1. bare Co(0001), ordered monolayer of the amine C10H6F17N (R-NH2 → RNH2*, R = 1H,1H,2H,2H-perfluorodecyl), 2.72 molecules per nm², 1 per cell: rev-vdW-DF2 (remark: not checked against measurements; uncertain by about 0.2 μB) m_spin(coated FM slab) − m_spin(uncoated FM slab) -0.3 μB per molecule